Calculated properties

A (0 0 1) slab of LiIn(CN2)2 in No. 60 was studied in r2SCAN, where its surface energy per unit area equals 0.5 J/m2.